Calculated properties

## tetragonal Cu2Au3 (space group I4/mmm)
GGA-PBEsol results
remark: doubtful
mean density of states in a window of roughly ±0.4 eV centred on EF: 0.265 states/eV per atom

## cubic Au4YCa3 (space group Im-3m), Au_Ca⁰ center, 32-atom supercell
HSE results
mean density of states in a window of roughly ±0.4 eV centred on EF: 0.540 states/eV per atom

## TiPd2 (space group C2/m)
optPBE-vdW results
mean density of states in a window of roughly ±0.4 eV centred on EF: 0.632 states/eV per atom

## tetragonal PdPt4MgSb (space group P4/mmm), Pd_Mg⁰ center, 28-atom supercell
r²SCAN results
mean density of states in a window of roughly ±0.4 eV centred on EF: 0.505 states/eV per atom

## ZrFe10Si2 (space group C2/m), neutral Fe-on-Si antisite, 26-atom cell
GGA-PBEsol results
remark: doubtful: it relaxed to a cell whose proportions differ from the given one's by over 8%
mean density of states in a window of roughly ±0.4 eV centred on EF: 1.074 states/eV per atom
spin polarization ratio near the Fermi energy: -3.26 %
M_tot per cell: 36.5 μ_B
maximum local spin moment: 2.152 μ_B

## Sc6SbAs3S2 (space group P-1)
BEEF-vdW results
mean density of states in a window of roughly ±0.4 eV centred on EF: 0.357 states/eV per atom

## orthorhombic MoV5 (space group Cmmm)
r²SCAN results
mean density of states in a window of roughly ±0.4 eV centred on EF: 1.324 states/eV per atom

## tetragonal AuPd5As (space group P4/mmm), V_As⁰ center, 28-atom supercell
HSE results
mean density of states in a window of roughly ±0.4 eV centred on EF: 0.397 states/eV per atom

## cubic Cu4PtLa (space group F-43m)
GGA-PBEsol results
mean density of states in a window of roughly ±0.4 eV centred on EF: 0.450 states/eV per atom

## TiN (space group Pm-3m)
r2SCAN+rVV10 results
mean density of states in a window of roughly ±0.4 eV centred on EF: 0.804 states/eV per atom

## hexagonal Sn2NiY6 (space group P-62m), Ni_Sn⁰ center, 27-atom supercell
GGA-PBEsol results
mean density of states in a window of roughly ±0.4 eV centred on EF: 1.222 states/eV per atom
spin polarization ratio near the Fermi energy: 1.48 %
maximum local spin moment: 0.085 μ_B

## tetragonal Cu2LuO4 (space group I41/a), V_O⁰ center, 28-atom supercell
r²SCAN results
mean density of states in a window of roughly ±0.4 eV centred on EF: 0.229 states/eV per atom
spin polarization ratio near the Fermi energy: 63.03 %
M_tot per cell: 4 μ_B
maximum local spin moment: 0.511 μ_B

## rhombohedral InB4N4P (space group R3m), V_P⁰ center, 40-atom supercell
HSE results
mean density of states in a window of roughly ±0.4 eV centred on EF: 0.064 states/eV per atom

## 4Ha-niobium diselenide, Zr_Nb center (site 3 of 3), sublattice concentration 1/12
GFN1-xTB (tight binding) results
mean density of states in a window of roughly ±0.4 eV centred on EF: 1.026 states/eV per atom

## Ce2InGe2 (space group P4/mbm)
GGA-PBEsol results
mean density of states in a window of roughly ±0.4 eV centred on EF: 3.276 states/eV per atom
spin polarization ratio near the Fermi energy: 47.12 %
maximum local spin moment: 0.560 μ_B

## rock-salt zirconium nitride, Ag_Zr center, sublattice concentration 1/27
r²SCAN results
mean density of states in a window of roughly ±0.4 eV centred on EF: 0.286 states/eV per atom

## tetragonal GaPd12Mg3 (space group P4/mmm), Cu_Pd center (site 4 of 5), sublattice concentration 1/24
GGA-PBEsol results
mean density of states in a window of roughly ±0.4 eV centred on EF: 0.786 states/eV per atom

## CaMnIn4Se8 (space group R3m), As substituting for Se (next to 4 In), 1 in 16
GGA-PBEsol results
mean density of states in a window of roughly ±0.4 eV centred on EF: 0.186 states/eV per atom
spin polarization ratio near the Fermi energy: 61.39 %
M_tot per cell: 8.886 μ_B
maximum local spin moment: 4.074 μ_B

## tetragonal AlMoTa2N2 (space group P4/nmm)
MS1 results
mean density of states in a window of roughly ±0.4 eV centred on EF: 0.298 states/eV per atom

## trigonal CoRbO6I (space group P312)
DFT-LDA results
mean density of states in a window of roughly ±0.4 eV centred on EF: 0.409 states/eV per atom
spin polarization ratio near the Fermi energy: -73.71 %
maximum local spin moment: 0.706 μ_B

## monoclinic Ga2In2SeTe3 (space group Cm)
GGA-PBEsol results
mean density of states in a window of roughly ±0.4 eV centred on EF: 0.400 states/eV per atom

## tetragonal Bi2RhY (space group P4/nmm)
r2SCAN+SOC results
mean density of states in a window of roughly ±0.4 eV centred on EF: 0.660 states/eV per atom

## trigonal Hf2ScB6 (space group P-31m), V_B⁰ center, 27-atom supercell
GGA-PBEsol results
remark: doubtful
mean density of states in a window of roughly ±0.4 eV centred on EF: 0.270 states/eV per atom

## hexagonal MoTiS2Te2 (space group P-6m2), Sc_Mo center, sublattice concentration 1/4
vdW-DF-cx results
mean density of states in a window of roughly ±0.4 eV centred on EF: 0.683 states/eV per atom